{"compound": "CdZnSeS", "space_group": "Pmm2", "system": "-3% biaxial strain in the (001) plane", "method": "DFT (PBE)", "lowest optical phonon frequency at Γ (imaginary shown as negative) [1/cm]": 57.18}
{"compound": "Ga1 Te1", "system": "2D slab", "method": "HSE06@PBE", "ionization energy [eV]": 5.67}
{"compound": "tetragonal Co3 Pd1", "space_group": "P4/mmm, #123", "method": "PW91", "near-Fermi-level density of states (DOS, window half-width ≈ 0.2 eV) [states/eV per atom]": 1.220, "mean Fermi speed [10⁵ m/s]": 2.868, "spin polarization around the Fermi energy [%]": -73.12, "maximum local spin moment [μB]": 1.744}
{"compound": "tetragonal ordered Si₀.₇₅Sn₀.₂₅", "space_group": "P-4m2, #115", "system": "(001) in-plane biaxial strain of -0.8%", "method": "GFN1-xTB (tight binding)", "cell volume per atom [Å3/atom]": 23.9}
{"compound": "tetragonal Cd8 Cr4 Sm1", "space_group": "I4/mmm, #139", "method": "DFT (PBE)", "cell volume per atom [Å3/atom]": 20.7}
{"compound": "CaTiO3", "space_group": "R3m", "method": "PBE0", "computed min. direct gap [eV]": 5.254, "measured": "CaTiO3 (orthorhombic perovskite, Pnma): smallest direct gap = 3.5 eV (Gamma-Gamma, approximate)"}
{"compound": "hcp K", "space_group": "P6₃/mmc, #194", "method": "MACE-MPA-0 (machine-learned potential)", "lowest optical phonon frequency at Γ (imaginary shown as negative) [1/cm]": 21.48}
{"compound": "orthorhombic Ba₂In₂O₅", "system": "[001] axis strained uniaxially by +1%", "method": "DFT (PBE)", "strain energy per atom [meV per atom]": 0.542, "uniaxial stress σ (positive in tension) [GPa]": 1.085}